## NaZnF3 (space group Pnma)
r2SCAN results
mean Bader charge (Na): 0.91 e
mean Bader charge (Zn): 1.51 e
mean Bader charge (F): -0.81 e

## monoclinic C6H8N2O6 (space group No. 15)
r2SCAN+rVV10 shifted to the HSE06 gap results
refractive index at 589 nm (at 42° from c): 1.51
refractive index at 589 nm (at 32° from a): 1.83
refractive index at 589 nm (along b): 1.89

## Cu4Te5Se (space group Pmmn)
r2SCAN results
electrons per atom (filled shells, Cu 3d): 9.7
band centre from the Fermi level (filled shells, Cu 3d): -2.87 eV
electrons per atom (filled shells, Te 5s): 1.9
band centre from the Fermi level (filled shells, Te 5s): -11.51 eV
electrons per atom (filled shells, Te 5p): 4.3
band centre from the Fermi level (filled shells, Te 5p): -3.22 eV

## monoclinic Ca1 Ga2 La2 Ni4 (space group No. 12)
r2SCAN results
elastic constant (C46): 6.7 GPa